Simulation summary

According to PBEsol, the (51-1) surface of eta2-CuAl [C2/m] has a surface energy of 1.48 J/m2.
At the r2SCAN level, the (10-12) surface of NaPd3B [P6/mmm] shows a surface energy of 1.29 J/m2.
According to PBEsol, orthorhombic Ta2VB4(112) [No. 71] has a surface energy of 3.12 J/m2.
At the r2SCAN level, double perovskite strontium copper tellurate(101) (remark: perhaps lowered by a distortion) shows a surface energy of 1.34 J/m2.
At the r2SCAN+rVV10 level, triclinic Hg8Zn3CoTe12(011) [No. 1] shows a surface energy of 0.31 J/m2.
At the r2SCAN+rVV10 level, the (20-1) surface of PdSiS3 [C2/m] shows a surface energy of 0.17 J/m2.
At the r2SCAN+rVV10 level, the (001) surface of CaY2Te4 [P2/m] shows a surface energy of 0.53 J/m2.
According to r2SCAN, cubic Ni21Sb2P6(110) [No. 225] (NSP calculation) has a surface energy of 1.61 J/m2.
According to r2SCAN, the (101) surface of Cs10NbAsS8Cl4 [Imm2] has a surface energy of 0.14 J/m2.
At the r2SCAN level, tetragonal Tl24CaZn7Cl40(100) [No. 119] shows a surface energy of 0.17 J/m2.
According to r2SCAN, the (001) surface of Y2Ir2Cu [Immm] has a surface energy of 1.47 J/m2.
According to r2SCAN, cubic LiPd6Ge(111) [No. 225] has a surface energy of 1.23 J/m2.